Computed values

When Nb2ScO6 [P4_2/mnm] is calculated with r2SCAN0, the E_form is -3.19 eV/atom.
When the SnBeCu2Te4 (213) surface [I-4] is calculated with r2SCAN+rVV10 (remark: may be polar), the surface energy γ is 0.56 J/m^2.